Simulation summary

formula & functional & remark & result \\
\hline
Rh/Rh(111), single adatom at an A-type step with alternating Rh and Sn edge atoms & transition-state theory on PBEsol & the same calculation in r2SCAN+rVV10 missed its lab check on barriers; the added element's arrangement is assumed; only a scale, as the barrier is under 3 kT & adatom jump rate per path on the terrace at 250 °C 9.8e+10 s⁻¹; adatom jump rate per path on the terrace at 400 °C 1.9e+11 s⁻¹ \\
single Cu adatom at an A step (with a square microfacet) of Ru(0001) & transition-state theory on RPBE with PBEsol's prefactor & the same calculation in r2SCAN+rVV10 missed its lab check on barriers & adatom jump rate per path on the terrace at 25 °C 4.9e+10 s⁻¹ \\
Cu/Cu(111), single adatom at an A-type step with alternating Cu and Mg edge atoms & transition-state theory on PBEsol with r2SCAN+rVV10's prefactor & the same calculation in r2SCAN+rVV10 missed its lab check on barriers; the adatom is metastable, as it's lower once it enters or rearranges the surface; the added element's arrangement is assumed & adatom jump rate per path on the terrace at 25 °C 9.3e+10 s⁻¹ \\
stepped Mo(110) with a single Mo adatom and a close-packed step having Ge at every second edge position & transition-state theory on RPBE with r2SCAN+rVV10's prefactor & the same calculation in r2SCAN+rVV10 missed its lab check on barriers; the adatom is metastable, as it's lower once it enters or rearranges the surface; the added element's arrangement is assumed & adatom jump rate per path on the terrace at 25 °C 480 s⁻¹; adatom jump rate per path on the terrace at 100 °C 41000 s⁻¹; adatom jump rate per path on the terrace at 250 °C 6.6e+06 s⁻¹; adatom jump rate per path on the terrace at 400 °C 1.1e+08 s⁻¹ \\
single iridium adatom at a close-packed step of W(110) & transition-state theory on r2SCAN+rVV10 & this method missed its lab check on barriers; the slab's magnetism may be an artefact & adatom jump rate per path on the terrace at 25 °C 9.9e-06 s⁻¹; adatom jump rate per path on the terrace at 100 °C 0.026 s⁻¹; adatom jump rate per path on the terrace at 250 °C 200 s⁻¹; adatom jump rate per path on the terrace at 400 °C 28000 s⁻¹ \\
single Al adatom at a B-type step on Al(111) with Sb in every other edge site & transition-state theory on r2SCAN+rVV10 & this method missed its lab check on barriers; the added element's arrangement is assumed; only a scale, as the barrier is under 3 kT & adatom jump rate per path on the terrace at 100 °C 3.1e+11 s⁻¹; adatom jump rate per path on the terrace at 250 °C 6.2e+11 s⁻¹; adatom jump rate per path on the terrace at 400 °C 9.2e+11 s⁻¹ \\
a single W adatom at a close-packed step of Ag(100) & transition-state theory on PBEsol with r2SCAN+rVV10's prefactor & the same calculation in r2SCAN+rVV10 missed its lab check on barriers; the adatom is metastable, as it's lower once it enters or rearranges the surface; the prefactor is assumed, and may be tenfold off & adatom jump rate per path on the terrace at 25 °C 350000 s⁻¹; adatom jump rate per path on the terrace at 100 °C 8.2e+06 s⁻¹; adatom jump rate per path on the terrace at 250 °C 2.9e+08 s⁻¹; adatom jump rate per path on the terrace at 400 °C 2.1e+09 s⁻¹ \\
single Au adatom at an A step (with a square microfacet) of Co(0001) & transition-state theory on r2SCAN+rVV10 with RPBE's prefactor & this method missed its lab check on barriers; only a scale, as the barrier is under 3 kT & adatom jump rate per path on the terrace at 250 °C 8.7e+10 s⁻¹; adatom jump rate per path on the terrace at 400 °C 1.5e+11 s⁻¹ \\